Computed values

Calculations on SrPbCuO2F2 (Cmcm) with r2SCAN+rVV10 yield an electronic density of states near the Fermi level (within about 0.4 eV) of 0.158 states/eV per atom.
Calculations on Au3 C6 N6 Pd1 Rb1 (P312) with vdW-DF3-opt2 (remark: doubtful: the average over energy may be far from the value at the Fermi level itself, and can even change the other way) yield an electronic density of states near the Fermi level (within about 0.4 eV) of 0.330 states/eV per atom.
With DFT (r2SCAN), we obtain for Ba2CoAuN2 (Pmmm) an electronic density of states near the Fermi level (within about 0.4 eV) of 0.232 states/eV per atom and a maximum local spin moment of 1.439 μ_B.
Calculations on Mn3IrRhTe8 (Cm) (at 4 GPa) with DFT (r2SCAN) (remark: doubtful: it relaxed to a cell whose proportions differ from the given one's by over 8%) yield an electronic density of states near the Fermi level (within about 0.4 eV) of 0.381 states/eV per atom, a spin polarization ratio near the Fermi energy of 42.58 % and a maximum local spin moment of 4.314 μ_B.
With DFT (r2SCAN), we obtain for CoNi2Al8 (P-1) (on the lattice of CoNi2Sn8) an electronic density of states near the Fermi level (within about 0.4 eV) of 0.558 states/eV per atom, a modulus of rigidity (Hill average) of 17.23 GPa, a polycrystalline Young's modulus (Hill) of 40.34 GPa, a Hill-averaged Poisson ratio of 0.170, a longitudinal sound velocity v_l (polycrystalline) of 3.990 km/s and a transverse sound velocity v_t of the polycrystalline aggregate of 2.515 km/s.
With r2SCAN+rVV10, we obtain for Hf5PbSe8 (C2/m) an electronic density of states near the Fermi level (within about 0.4 eV) of 0.426 states/eV per atom.
Calculations on Al7 Mo6 (R-3m) (-1% strain applied along the [0001] axis) with DFT (PBEsol) yield an electronic density of states near the Fermi level (within about 0.4 eV) of 0.558 states/eV per atom, an energy relative to the unstrained structure of 1.510 meV atom⁻¹ and a uniaxial stress (+ tensile, − compressive) of -3.370 GPa.
Calculations on Al2 Ba2 Se9 Sn1 Sr1 (P-3m1) with DFT (PBEsol) yield an electronic density of states near the Fermi level (within about 0.4 eV) of 0.560 states/eV per atom.
With optB88-vdW, we obtain for Hf1 Mo3 N6 W2 (P3m1) (in the HfMo3Cr2N6 lattice) an electronic density of states near the Fermi level (within about 0.4 eV) of 0.360 states/eV per atom.
Calculations on Cu3 Mo2 Pt6 W1 (Cmmm) ((001) biaxial strain, ε = +2%) with rev-vdW-DF2 yield an electronic density of states near the Fermi level (within about 0.4 eV) of 0.565 states/eV per atom.
Calculations on N8 Nb3 Ta5 (Amm2) with DFT (PBEsol) yield an electronic density of states near the Fermi level (within about 0.4 eV) of 0.186 states/eV per atom, a modulus of rigidity (Hill average) of 223.8 GPa, a polycrystalline Young's modulus (Hill) of 555.1 GPa, a Hill-averaged Poisson ratio of 0.240, a longitudinal sound velocity v_l (polycrystalline) of 7.125 km/s and a transverse sound velocity v_t of the polycrystalline aggregate of 4.168 km/s.
Calculations on Ca1 Cu4 O6 Pb1 (Pmm2) with PBEsol+SOC yield an electronic density of states near the Fermi level (within about 0.4 eV) of 0.322 states/eV per atom.
Calculations on Mo2 S8 Ta1 W1 (Cm) with r2SCAN+D3(BJ) yield an electronic density of states near the Fermi level (within about 0.4 eV) of 0.246 states/eV per atom.
Calculations on Fe4 Pd3 Pt1 (I4/mmm) (magnetic moments reversed on every other (001) plane) with DFT (PBEsol) yield an electronic density of states near the Fermi level (within about 0.4 eV) of 0.995 states/eV per atom, a maximum local spin moment of 2.887 μ_B and a ΔE relative to the FM-initialized calculation of 51.30 meV per Fe atom.
With DFT-LDA, we obtain for Pt4SeS5Te2 (P1) an electronic density of states near the Fermi level (within about 0.4 eV) of 0.259 states/eV per atom.
With hybrid DFT (HSE06), we obtain for B2 Co1 Fe1 (P2_1/m) (P21/m site ordering, fraction of unlike pairs = 60%) an electronic density of states near the Fermi level (within about 0.4 eV) of 0.186 states/eV per atom, a spin polarization ratio near the Fermi energy of -4.79 % and a maximum local spin moment of 2.145 μ_B.